Computed values

r²SCAN ΔSCF on r²SCAN+rVV10 geometries gives a C atom (in CH3; bonded to 3 H, and to Si of the surface) of reacted InMe3 (split into C2H6ClIn (with Cl from the slab, with no bond to the surface) and CH3 (on Si)) on fully Cl-covered Si(111) (one terminal Cl per top Si) (θ = 0.87 nm⁻²) (remark: not checked against measurements; other products may be lower) a ΔEB(C 1s) relative to gas-phase TMIn (C bound to 3 H and In) of -0.52 eV, an initial-state part of the C 1s shift (relative to C bonded to 3 H and In in gaseous InMe3) of 1.08 eV and a final-state (screening) part of the C 1s shift (relative to C bonded to 3 H and In in gaseous InMe3) of -1.60 eV.
DFT-r2SCAN gives InGaZnO4 (R3m) doped with zirconium to 7.7×10²⁰ atoms/cm³ (6.25% of the zinc sites) (gallium and zinc occupying different crystal layers, neutral dopant superlattice, r2SCAN cell parameters of the undoped host, SOC excluded) (remark: not checked against measurements) a M_rms·V_cell for dopant scattering of electrons (q = 0.60 Å⁻¹, states 1.09 eV from Ec) of 11 eV Å³.